At the SG4 level, a neutral Se-on-Te antisite (site 1 of 3) in SnGe3SeTe3 (Pm) (32-atom cell, from the pure elements) (remark: doubtful: it includes the strain energy of another functional's geometry) shows a defect formation energy of -0.1 eV.
At the EAM (force field) level, the PtPd4Cu4(001) surface (I4/mmm, tetragonal) (7.4 Å film) shows a surface energy of 1.7 J/m2.
At the HSE level, the Ca2HfO4(100) surface (Pbam, orthorhombic) (8.5 Å film) shows a calculated band gap of 3.4 eV.
According to r²SCAN, Cs3KAg2SbAs (Pm, monoclinic) has a transverse speed of sound in a polycrystal of 1.202 km/s and an elastic Debye temperature of 119.3 K.
According to GAM, ScVO4 (Cmcm) has a median energy of the optical transitions of 5.967 eV.
At the v2-sregTM level, a Si(Ga) center (site 1 of 3) in La2Pd3InGa4 (C222, orthorhombic) (1 in 12) shows a density of states within about 0.4 eV of the Fermi level of 0.550 states/eV per atom.
According to HSE, a V(La)^0 center in La2Rh3Ge (R-3m, rhombohedral) (24-atom cell) has a density of states within about 0.4 eV of the Fermi level of 0.411 states/eV per atom.
At the GGA-PBEsol level, a Ti(V) center in V6WSi (Pm-3, cubic) (1 in 24) shows a substitution energy of 0.2 eV.
At the SevenNet-0 (machine-learned potential) level, Y3Bi2S (P-3m1, trigonal) shows an energy of formation of -1.3 eV/atom.
At the SevenNet-l3i5 (machine-learned potential) level, the (11-20) surface of V2CGe (R3m) (4.4 Å film) shows a surface energy of 2.1 J/m2.
According to r²SCAN, the CdAlSbS(11-20) surface (R3m, rhombohedral) (6.4 Å film) has an electron affinity of 4.1 eV.
According to HSE12, the ZrPtGa2(001) surface (Pnma, orthorhombic) (14.8 Å film) has a density of states within about 0.2 eV of the Fermi level of 0.337 states/eV per atom.